crystal & symmetry & functional & result \\
\hline
rhombohedral F$_{3}$GeTl & R3m & HSE & hole Fermi surface complexity factor (HSE06) 2.4; m$_{h}$* in the lightest direction (HSE06) 1.93 m_0; maximum effective mass of holes over all directions with the HSE06 hybrid functional 2.20 m_0; minimum vertical separation between the two highest valence bands near the VBM (HSE06) 2.98 eV; assured N$_{v}$*K* for holes (HSE06) 2.2; assured m*$_{DOS}$,h (HSE06) 3.15 m_0 \\
rhombohedral As$_{6}$Cd$_{2}$O$_{18}$Sr & R-3m & r2SCAN+rVV10 & K$_{0}$ 145 GPa \\
(211) orthorhombic BBiO$_{3}$ surface & P2$_{1}$2$_{1}$2$_{1}$ & r²SCAN & surface energy 0.6 J/m^2 \\
monoclinic Al$_{7}$FeMo$_{8}$O$_{24}$ & Pm & r2SCAN+U & formation energy from the elements -2.5 eV/atom \\